{"formula": "CdPbSeTe", "sg": "R3m, no. 160", "case": "neutral Se on the Pb site (SePb), pure-element reservoirs, 28-atom supercell", "xc": "DFT-PBEsol", "energy of formation [eV]": 1.75}
{"formula": "As3In6P2Sb", "sg": "P1, no. 1", "case": "neutral P-site vacancy (VP) (site 2 of 2), pure-element reservoirs, 24-atom supercell", "xc": "PET-OMat-S (machine-learned potential)", "energy of formation [eV]": 1.96}
{"formula": "La8Pt2Ru3", "sg": "P-1, no. 2", "case": "neutral Pt on the Ru site (PtRu) (6-fold site), pure-element reservoirs, 26-atom supercell", "xc": "optB88-vdW", "remark": "doubtful: it includes the strain energy of another functional's geometry", "energy of formation [eV]": -1.81}
{"formula": "C3Mo2W", "sg": "P-62m, no. 189", "case": "neutral B at an interstitial site (B_{i}), pure-element reservoirs, 36-atom supercell", "xc": "SCAN+rVV10", "remark": "doubtful: it includes the strain energy of another functional's geometry", "energy of formation [eV]": 0.61}
{"formula": "AlN6Sc5", "sg": "Pmmm, no. 47", "case": "neutral O at an interstitial site (O_{i}), pure-element reservoirs, 48-atom supercell", "xc": "DFT-HSE06", "remark": "doubtful: it includes the strain energy of another functional's geometry", "energy of formation [eV]": 0.02}
{"formula": "Ga7P3Sb4", "sg": "Cm, no. 8", "case": "neutral P-site vacancy (VP) (site 3 of 3), pure-element reservoirs, 42-atom supercell", "xc": "DFT-r2SCAN", "remark": "doubtful", "energy of formation [eV]": 2.35}
{"formula": "In3AlP2As2", "sg": "P3m1", "case": "neutral P-on-Al antisite, 32-atom cell, from the pure elements", "xc": "DFT-PBEsol", "energy of formation [eV]": 2.30}
{"formula": "Cd4S4SeZn", "sg": "Cm, no. 8", "case": "neutral Cd-site vacancy (VCd) (site 3 of 4), pure-element reservoirs, 30-atom supercell", "xc": "DFT-PBEsol", "remark": "doubtful", "energy of formation [eV]": 3.83}